Q: What does BLYP give for a (10-10) film of BN (about 9 Å thick, with In for the outermost B) (remark: doubtful: the gap is so narrow that the bands may be crossed or inverted)?
A: The theoretical E_g^dir is 0.198 eV.

Task: estimate the PBEsol result for orthorhombic Mg3ZnS4 [No. 65].
Answer: V/N 17.0 Å^3/atom

Task: estimate the r2SCAN result for the (001) surface of MgO [Fm-3m] (4.2 Å film) (remark: doubtful: it includes the strain energy of another functional's geometry).
Answer: γ_surf 1.16 J m-2
As measured, it has a surface energy of 1.2 J/m² (rock-salt, (001) face).

Task: estimate the PBEsol result for cubic SnGe3Te4 [No. 221] (remark: doubtful: the cell and its end members may not have kept one structure).
Answer: mixing enthalpy with respect to Fm-3m SnTe and Fm-3m GeTe 27.95 meV atom⁻¹

Task: estimate the PET-MAD-S 1.6 (machine-learned potential) result for orthorhombic ScInN2 [No. 59] (remark: without LO-TO splitting).
Answer: ω_max(Γ) 594 cm⁻¹

Task: estimate the HSE06 result for a sheet of PdPtBr2Cl2.
Answer: CBM depth below vacuum 4.49 eV

Q: What does r2SCAN give for the (100) facet of monoclinic Sc2In2AlN5 [No. 12] (13.7 Å thick layer)?
A: The γ_surf is 2.77 J m-2.

Q: What does PBE give for the (100) facet of monoclinic Ni2GeSi [No. 4] (9.2 Å thick layer)?
A: The near-Fermi-level density of states (DOS, window half-width ≈ 0.2 eV) is 0.381 states/eV per atom.